Simulation summary

[r²SCAN+rVV10] one Bi atom on free-standing graphene with a divacancy whose 4 rim atoms are alternately substituted by N and O, relaxed adsorption geometry: electrons lost by Bi according to Bader charge analysis = 0.66 e, minimum Bi–N distance = 2.29 Å
[r2SCAN] an extra Bi atom in amorphous W2N, relaxed from the largest voids, mean over sites (remark: a learned potential made the glass): atoms-in-molecules (AIM) charge on Bi in its relaxed site = -0.09 e, atomic volume of Bi at its relaxed site from Bader analysis = 23.1 Å^3, on-site magnetic moment of bismuth in its relaxed configuration = 0.0 μB, d_NN of Bi at its relaxed site = 2.77 Å
[r²SCAN+rVV10] one Bi atom on suspended single-layer 1H-MoSe2 with a vacancy cluster of one Mo plus three nearest-neighbour Se atoms, cut from the top face, initial adsorption site, atom arriving from below: electrons lost by Bi according to Bader charge analysis = 0.46 e, Hirshfeld-partitioned spin magnetization on Bi = 0.07 μB, net spin moment = 1 μB, minimum Bi–Mo distance = 2.83 Å
[r²SCAN (VASP)] Ge [Fd-3m], Bi on Ge's site at the coherent twin boundary on (111), charge +1: Bader charge of Bi at the site nearest the fault plane = 0.0 e, minimum Bi–Ge separation for the site nearest the fault plane = 2.699 Å, Bi off-site displacement (site nearest the fault plane) = 0.01 Å, Q_Bader(Bi), far from the fault = 0.0 e, d_min(Bi–Ge) far from the fault = 2.696 Å, off-center displacement of Bi far from the fault = 0.00 Å
[r2SCAN] interstitial Bi atom in organosilicate glass (SiCOH) with CH3:Si = 1:1, total charge 0, sample mean over the set of cells (remark: the glass is a bond-switching model): Bader charge of bismuth (Bi) at the beginning of the diffusion hop = 0.27 e, net spin moment at the start of migration = 1.7 μB, first-neighbor distance of Bi at the starting point of the migration path = 2.54 Å, network deformation energy of the glass in the initial configuration of the diffusion hop = 2.82 eV
[r²SCAN+rVV10] one Bi atom on free-standing monolayer 1H-WSe2 with O in place of one Se of the upper face, where it lands from below: electrons lost by Bi according to Bader charge analysis = 0.07 e, Hirshfeld-partitioned spin magnetization on Bi = 2.68 μB, net spin moment = 3 μB, minimum Bi–Se distance = 3.68 Å
[r²SCAN+rVV10] single Bi atom on freestanding pristine monolayer ZrS2 in the 1T phase, relaxed adsorption geometry: electrons lost by Bi according to Bader charge analysis = 0.75 e, minimum Bi–S distance = 2.56 Å, minimum Bi–Zr distance = 3.09 Å
[r2SCAN] extra Bi atom in amorphous fluorosilicate glass (SiOF) with 7% F, total cell charge +2, mean over cells of the lowest-energy site (remark: the glass is a bond-switching model): electrons lost by Bi according to Bader charge analysis = 1.53 e, net spin moment = 1 μB
[r2SCAN] Cu [Fm-3m], decohesion at a (111) layer of bismuth atoms substituting for copper, Bi at the cleaved surface after relaxation, Bi areal density 4.52 nm⁻², i.e. 1 per 4 in-plane primitive cells, uncharged cell, interlayer spacing 2.06 Å at the cut: QTAIM atomic charge q(Bi) = 0.09 e, minimum Bi-Cu distance = 2.743 Å, height h_Bi above the highest host surface atom = 1.07 Å
[r²SCAN+rVV10] one Bi atom on free-standing monolayer 1H-MoS2 with O in place of both S atoms of one column, where it lands: electrons lost by Bi according to Bader charge analysis = 0.20 e, Hirshfeld-partitioned spin magnetization on Bi = 2.53 μB, net spin moment = 3 μB, minimum Bi–O distance = 2.87 Å
[r²SCAN+rVV10] one Bi atom on a substrate-free 1H-WS2 single layer with an isolated S vacancy in the upper atomic plane of S, adsorption from the upper side, relaxed: electrons lost by Bi according to Bader charge analysis = 0.29 e, Hirshfeld-partitioned spin magnetization on Bi = 0.26 μB, net spin moment = 1 μB, minimum Bi–W distance = 2.87 Å
[r²SCAN (VASP)] GaAs [F-43m], Bi substituting for As at the (111) coherent twin boundary, rotation-type twin, total supercell charge 0: Bader charge of Bi at the site nearest the fault plane = -0.3 e, minimum Bi–Ga separation for the site nearest the fault plane = 2.640 Å, Bi off-site displacement (site nearest the fault plane) = 0.01 Å, Q_Bader(Bi), far from the fault = -0.3 e, d_min(Bi–Ga) far from the fault = 2.639 Å, off-center displacement of Bi far from the fault = 0.00 Å
[r2SCAN] Bi_Pd substitutional defect in amorphous Pd78Cu6Si16, unweighted average over sites (remark: a learned potential made the glass): electrons lost by Bi according to Bader charge analysis = 0.65 e, Bader volume of Bi = 19.0 Å^3, Bi magmom = 0.0 μB, nearest-neighbour distance from Bi = 2.69 Å
[r2SCAN] amorphous WN with one added Bi atom, inserted into the largest voids, then relaxed, average over sites (remark: a learned potential made the glass): atoms-in-molecules (AIM) charge on Bi in its relaxed site = 0.32 e, atomic volume of Bi at its relaxed site from Bader analysis = 22.9 Å^3, on-site magnetic moment of bismuth in its relaxed configuration = 0.0 μB, d_NN of Bi at its relaxed site = 2.71 Å
[r2SCAN] an extra Bi atom in amorphous SiO2, charge +3, mean over cells' lowest sites (remark: a learned potential made the glass): electrons lost by Bi according to Bader charge analysis = 2.12 e, net spin moment = 0 μB
[r2SCAN] an extra Bi atom in amorphous Si3N4, charge +1, mean over cells (remark: a learned potential made the glass; the guest binds to a flaw of the glass in some cells): Bader charge of bismuth (Bi) at the beginning of the diffusion hop = 1.43 e, net spin moment at the start of migration = 0 μB, first-neighbor distance of Bi at the starting point of the migration path = 2.29 Å, network deformation energy of the glass in the initial configuration of the diffusion hop = 4.11 eV
[r²SCAN on r²SCAN+rVV10 geometries] gaseous tris(tert-butoxo)bismuth (Bi(OtBu)3), Bi atom (bonded to 3 O), gas phase, single molecule: ground-state Bader charge of Bi = 1.74 e, QTAIM charge of Bi in the presence of the core hole, including the hole's charge = 2.08 e
[r2SCAN] extra bismuth atom in CH2-bridged organosilicate glass (SiCOH) with a CH2 bridge fraction of 0.25, total charge 0, sample mean over the set of cells (remark: the glass is a bond-switching model): Bader charge of bismuth (Bi) at the beginning of the diffusion hop = 0.31 e, net spin moment at the start of migration = 2.3 μB, first-neighbor distance of Bi at the starting point of the migration path = 2.88 Å, network deformation energy of the glass in the initial configuration of the diffusion hop = 1.55 eV
[r²SCAN (VASP)] C [Fd-3m], Bi substituting for C at an intrinsic stacking fault (ISF) on (111), q = +1: Bader charge of Bi at the site nearest the fault plane = 1.6 e, minimum Bi–C separation for the site nearest the fault plane = 1.927 Å, Bi off-site displacement (site nearest the fault plane) = 0.04 Å, Q_Bader(Bi), far from the fault = 1.6 e, d_min(Bi–C) far from the fault = 1.921 Å, off-center displacement of Bi far from the fault = 0.01 Å